Simulation summary

CeBiO2Te (P2_1/m) | GGA-PBEsol | avg. NN distance at the Ce site (4 neighbors): 2.278 angstrom